DFT results

| crystal | symmetry | functional | closest P–O contact distance [Å] | closest Lu–O contact distance [Å] | minimum Cm–O interatomic distance [Å] |
|---|---|---|---|---|---|
| LuCm(PO4)2 | I-4m2 | DFT (r2SCAN) | 1.54 | 2.32 | 2.35 |